Computed values

At the harmonic transition-state theory on r2SCAN+rVV10//rev-vdW-DF2 level, the reaction COH* → OH* + C* on Co/Si-terminated CoSi(100) (remark: the same calculation in rev-vdW-DF2 missed its lab check on barriers; the surface itself rearranges; the energy of spin polarization is rev-vdW-DF2's; the slab's lower magnetic state isn't used) shows a common logarithm of the rate constant of the back reaction in s⁻¹ per site, at 300 °C and unit coverages of -0.4. According to r2SCAN+rVV10, Pca2₁ ZrO$_2$ with 6.25% Pb on cation sites, compensated by vacancies on 3.12% of O sites (fully relaxed, single Zr$_{30}$Pb$_2$O$_{62}$ SQS) has an effective number of nearest neighbors of Pb of 5.6, an average first-shell bond length of Pb of 2.427 Å, an effective number of nearest neighbors of Zr of 6.5, an average first-shell bond length of Zr of 2.140 Å, an effective number of nearest neighbors of O of 3.3 and an average first-shell bond length of O of 2.143 Å. At the ωB97M-V/SMD//B3LYP-D4 level, the aqueous cleavage of the Ge-O bond of Ge(GeH3)3-OH (a cluster model of germanium) by F⁻ (3 extra explicit H2O, [etchant] = 1 M, associative pathway) (remark: this method missed its lab check) shows an electronic energy ΔE of the prereaction complex referenced to the free reactants of -44.3 kJ/mol, an E$_{el}$(adduct intermediate) − E$_{el}$(separated reactants) of -21.1 kJ/mol, an electronic energy of the second transition state (Ge–O bond breaking with hydrogen transfer) with respect to the isolated reactants of 16.9 kJ/mol and an electronic energy of the product complex relative to the isolated reactants of -9.8 kJ/mol. According to DFT (PBEsol), rutile TiO2 with 3 Te for Ti in 8 formula units (one quasi-random cell, stress-free, space group C2, the ideal rutile cell's axes a ≤ b) (remark: the same calculation in r2SCAN+rVV10 missed its lab check; the cell is polar, so this may be a frozen ferroelectric's response; undoped rutile TiO2 comes out much too soft) has an a-axis soft-mode frequency of 135 cm-1, a soft TO mode frequency for E ∥ b of 135 cm-1, a soft-mode frequency ω$_s$ in the c direction of 160 cm-1, a relative contribution of the soft mode to the lattice dielectric constant along a of 0.32, a Δε$_{soft}$/ε$_{ion}$ along b of 0.32 and a soft-mode dielectric strength normalised to the sum over all polar phonons (E ∥ c) of 0.37. According to rev-vdW-DF2//r2SCAN+rVV10, bis(ethylcyclopentadienyl)ruthenium adsorbed on a full inhibitor layer of (dimethylamino)dimethyl(octyl)silane (bound by SiMe2(nOct)(NMe2) + H* → SiC10H23* + C2H7N; 0.7 per nm²) on methylated amorphous SiO$_2$ with 2.8 × 10¹⁴ Si-CH$_3$/cm² and 1.4 × 10¹⁴ OH/cm² (SiOCH model) (in-plane cell area 1.45 nm²) (remark: not checked against measurements; one patch of a glass that a learned potential made; the slab may have a lower form) has a molecular ΔE$_{ads}$ (negative for binding) of -0.62 eV. At the rev-vdW-DF2 level, SiMe3(OEt) adsorbed on TiN(111), with a full layer of O in the places of the next N (1.08 intact molecules per nm²) (remark: an idealized termination; a bond of the surface opens) shows a shortest adsorbate–surface O–Ti distance of 2.01 Å. According to ωB97M-V//ωB97X-D3(BJ), bond scission in a free La(SH)$_3$ molecule to form La(SH)$_2$ and SH (remark: not checked against measurements) has a BDE(0 K) of 4.15 eV. According to RPBE//rev-vdW-DF2, the (10-10) surface of Ni2Al3 [P-3m1] (outer planes as cut: AlNi/AlNi/Al/AlNi at depths of 0.0/1.2/2.3/3.5 Å, axes: 4.0 × 4.0 × 4.9 Å) (remark: not checked against measurements) has a WF of 4.2 eV. According to PBEsol on rescaled r2SCAN geometries, O bound to the Ir vacancy in intermetallic IrAl [Pm$\bar{3}$m] (O adjacent to 4 Al and 1 Ir) (remark: not checked against measurements; the real crystal is probably full of vacancies, unlike this ideal one) has a binding energy of interstitial oxygen to the vacancy excluding ZPE (positive for attraction) of 2.67 eV and a trapping energy of interstitial oxygen at the vacancy (positive if trapping is favourable, including r2SCAN zero-point energy) of 2.70 eV. According to binary-encounter-Bethe (BEB) theory on Hartree-Fock orbitals with an ωB97M-V threshold, gaseous Ta(OH)3 (name: trihydroxotantalum) (remark: not checked against measurements; Hartree-Fock's electronic state may differ from DFT's) has a ⟨σ$_{ion}$ v⟩ for Maxwellian electrons at kT_e = 2 eV of 1.5e-15 m³/s, a ⟨σ$_{ion}$ v⟩ for Maxwellian electrons at kT_e = 3 eV of 6.2e-15 m³/s, a ⟨σ$_{ion}$ v⟩ for Maxwellian electrons at kT_e = 5 eV of 2.4e-14 m³/s and a ⟨σ$_{ion}$ v⟩ for Maxwellian electrons at kT_e = 10 eV of 8.8e-14 m³/s. At the ωB97M-V/SMD//B3LYP-D4 level, the intermediate in the aqueous cleavage of the Si-O bond of Si(CH3)(OH)2-OSiH3 (a cluster model of a low-k organosilicate) by HF2⁻ (3 further explicit waters, etchant at 1 mol/L, associative path; at this point: adduct) shows a Wiberg bond index of the Si–O bond to the leaving group of 0.43, an intrinsic atomic orbital (IAO) charge on the Si center of 1.82 e, a charge of the departing O atom in the intrinsic atomic orbital basis of -0.95 e and a bond order (Wiberg) of the new Si–F linkage of 0.48. At the rev-vdW-DF2 level, the reaction SiHCl* → SiCl* + H* on Si-terminated IrSi(011) (axes b < a < c) (remark: this method missed its lab check; the saddle has no imaginary mode on a rigid slab) shows an activation barrier relative to the adsorbed reactant of 0.33 eV. At the r2SCAN+rVV10 level, B2H6 adsorbed on amorphous Si$_2$N$_2$O slab bearing NH$_2$ (1.7 nm⁻²), OH (3.4 nm⁻²) and NH (3.4 nm⁻²) (in-plane cell area 1.18 nm²) (remark: not checked against measurements; one patch of a glass that a learned potential made; the slab has a lower form) shows a molecular ΔE$_{ads}$ (negative for binding) of -0.38 eV. According to rev-vdW-DF2 with HSE06 band edges, interstitial Li in ceria (CeO2) [Fm-3m] (with the pure elements as reservoirs) (remark: a lower state may be missing; not checked against measurements) has a defect formation energy E^f for a mid-gap Fermi level of -1.24 eV and a thermodynamically stable charge state at E$_F$ = E$_{VBM}$ + E$_g$/2 of 1 e. At the rev-vdW-DF2 level, CHCHC* → CHCC* + H* on the Sc/Si-terminated ScSi(010) surface (lattice constants c < a < b) (remark: this method missed its lab check) shows an activation barrier relative to the adsorbed reactant of 1.61 eV. According to r2SCAN meta-GGA, a Zn atom (bonded to 5 O; 3.62 Å from the defect) at interstitial H (charge +1; as a hydroxyl; nearest metals Ga at 2.4 Å, Ga at 2.5 Å, In at 2.5 Å, In at 2.6 Å and Zn at 3.3 Å) in amorphous InGaZnO$_4$ (a-InGaZnO$_4$) (remark: not checked against measurements; a learned potential made the glass; without the cell's charged background, about 0.2 eV higher per unit of positive charge; with the core hole its sign may differ) has a Zn 1s XPS binding energy shift (initial-state approximation) referenced to the mean of all Zn sites in the defect-free film of 0.21 eV and an initial-state Zn 1s core-level binding energy shift relative to the same atom in the defect-free structure of 0.24 eV.